## trigonal H1 Li2 O2 V1 in P-3m1, no. 164
r2SCAN results
conduction-band effective mass parallel to the ab plane: 4.5 mₑ
electron effective mass along c: 46 mₑ

## orthorhombic F5 Fr1 Ge1 in Imma, no. 74
r2SCAN results
electron effective mass along a: 0.47 mₑ
electron effective mass along c: 0.66 mₑ
b-axis electron effective mass: 0.66 mₑ

## trigonal O6 Sb1 Y1 Zr1 in P-31c, no. 163
r2SCAN results
conduction-band effective mass parallel to the ab plane: 0.86 mₑ
electron effective mass along c: 2.4 mₑ

## monoclinic fluorosilane in P2<sub>1</sub>/c, no. 14
r²SCAN+rVV10 results
effective mass of electrons at an angle of 6° to the crystallographic c axis: 0.55 mₑ
electron effective mass at 6° from the normal to the bc plane: 0.88 mₑ
b-axis electron effective mass: 1.4 mₑ

## orthorhombic Ca1 Cu1 F4 in Cmc2<sub>1</sub>, no. 36
r2SCAN results
electron effective mass along a: 7.8 mₑ
electron effective mass along c: 34 mₑ

## Li12Mo5O17 in P-1
r²SCAN+U results
electron effective mass at 3° from [110]: 2.8 mₑ
electron effective mass at 16° from [1−10]: 4.2 mₑ

## tetragonal Co1 F6 Li1 Rh1 in P4<sub>2</sub>nm, no. 102
r²SCAN+U results
conduction-band effective mass parallel to the ab plane: 3.2 mₑ
electron effective mass along c: 21 mₑ

## monoclinic Br4 Os1 Y4 in C2/c, no. 15
r²SCAN+rVV10 results
effective mass of electrons at an angle of 8° to the normal of the ab plane: 2.0 mₑ
b-axis electron effective mass: 3.9 mₑ
electron effective mass at 8° from the a axis: 4.0 mₑ

## triclinic C<sub>15</sub>H<sub>14</sub>BrCuN<sub>3</sub>O<sub>2</sub> in P-1, no. 2
r²SCAN+rVV10 results
electron effective mass along c: 36 mₑ

## monoclinic Cl3 Hg1 Rb1 in C2/m, no. 12
r²SCAN+rVV10 results
electron effective mass at 11° from [10−1]: 0.45 mₑ
b-axis electron effective mass: 0.62 mₑ
effective mass of electrons at an angle of 30° to the normal of the ab plane: 0.73 mₑ

## monoclinic Cl6 Co2 Zn1 in C2/c, no. 15
r²SCAN+U+rVV10 results
electron effective mass at 10° from the a axis: 20 mₑ

## monoclinic Cr1 K3 Se6 Y2 in C2/m, no. 12
r²SCAN+rVV10 results
b-axis electron effective mass: 3.0 mₑ
electron effective mass at 7° from the a axis: 3.1 mₑ
effective mass of electrons at an angle of 7° to the normal of the ab plane: 5.7 mₑ

## orthorhombic Ru1 Se1 Te1 in Fdd2, no. 43
r2SCAN results
b-axis electron effective mass: 0.96 mₑ
electron effective mass along c: 1.1 mₑ
electron effective mass along a: 1.2 mₑ

## rhombohedral B2 Mg1 O6 Si1 in R-3, no. 148
r2SCAN results
conduction-band effective mass parallel to the ab plane: 0.98 mₑ
electron effective mass along c: 2.9 mₑ

## orthorhombic lithium orthotantalate in Pmn2<sub>1</sub>, no. 31
r2SCAN results
electron effective mass along a: 0.64 mₑ
electron effective mass along c: 0.68 mₑ
b-axis electron effective mass: 0.83 mₑ

## monoclinic C<sub>12</sub>H<sub>11</sub>Br<sub>2</sub>CuN<sub>3</sub> in P2<sub>1</sub>, no. 4
r²SCAN+rVV10 results
electron effective mass at 2° from the a axis: 7.0 mₑ
effective mass of electrons at an angle of 2° to the normal of the ab plane: 26 mₑ

## monoclinic C<sub>18</sub>H<sub>13</sub>BrO<sub>2</sub>S in P2<sub>1</sub>, no. 4
r²SCAN+rVV10 results
electron effective mass along a: 13 mₑ

## monoclinic C<sub>6</sub>H<sub>14</sub>F<sub>2</sub>MoN<sub>2</sub>O<sub>4</sub> in C2/c, no. 15
r²SCAN+rVV10 results
electron effective mass along c: 10 mₑ

## triclinic Ba4 O9 Pt3 in P1, no. 1
r2SCAN results
electron effective mass at 5° from the normal to the bc plane: 2.5 mₑ
effective mass of electrons at an angle of 6° to the crystallographic c axis: 7.0 mₑ
effective electron mass at 7° to the b* axis: 16 mₑ

## orthorhombic Cl5 Nb3 O2 in Pnnm, no. 58
r2SCAN results
electron effective mass along a: 1.3 mₑ
electron effective mass along c: 7.9 mₑ
b-axis electron effective mass: 45 mₑ

## K7NbP4 in Pmn21
r²SCAN+rVV10 results
electron effective mass along c: 2.4 mₑ
b-axis electron effective mass: 4.7 mₑ
electron effective mass along a: 5.3 mₑ

## rhombohedral Bi2 Ca1 O4 in R-3m, no. 166
r²SCAN+rVV10 results
conduction-band effective mass parallel to the ab plane: 0.93 mₑ
electron effective mass along c: 6.2 mₑ

## tetragonal Al2 O6 W1 in P4<sub>2</sub>/mnm, no. 136
r2SCAN results
conduction-band effective mass parallel to the ab plane: 1.8 mₑ
electron effective mass along c: 0.56 mₑ

## BaAs3 in P21/c
r²SCAN+rVV10 results
electron effective mass at 17° from the a axis: 0.37 mₑ
effective mass of electrons at an angle of 17° to the normal of the ab plane: 0.91 mₑ
b-axis electron effective mass: 2.6 mₑ

## Li2(BF4)F in I41/amd
r2SCAN results
conduction-band effective mass parallel to the ab plane: 0.71 mₑ
electron effective mass along c: 0.74 mₑ

## Sr3Lu4O9 in R32
r2SCAN results
conduction-band effective mass parallel to the ab plane: 0.52 mₑ
electron effective mass along c: 0.45 mₑ

## tetragonal Ag1 Bi1 F6 Sr1 in P4<sub>2</sub>nm, no. 102
r2SCAN results
conduction-band effective mass parallel to the ab plane: 1.8 mₑ
electron effective mass along c: 8.0 mₑ

## tetragonal Cr1 Cu1 Fe1 O4 in P4<sub>1</sub>22, no. 91
r²SCAN+U results
conduction-band effective mass parallel to the ab plane: 6.3 mₑ
electron effective mass along c: 2.8 mₑ

## orthorhombic Cl4 Gd1 La3 O4 in Pmm2, no. 25
r2SCAN results
b-axis electron effective mass: 3.8 mₑ
electron effective mass along a: 3.9 mₑ
electron effective mass along c: 6.4 mₑ

## trigonal Br8 Cs1 In3 in P-3m1, no. 164
r²SCAN+rVV10 results
conduction-band effective mass parallel to the ab plane: 0.32 mₑ
electron effective mass along c: 1.6 mₑ

## rhombohedral silver chromium diselenide in R-3m, no. 166
r2SCAN results
conduction-band effective mass parallel to the ab plane: 0.53 mₑ
electron effective mass along c: 1.3 mₑ

## monoclinic Ge1 K2 Se3 in C2/m, no. 12
r²SCAN+rVV10 results
b-axis electron effective mass: 0.59 mₑ
effective mass of electrons at an angle of 16° to the normal of the ab plane: 0.79 mₑ
electron effective mass at 16° from the a axis: 2.2 mₑ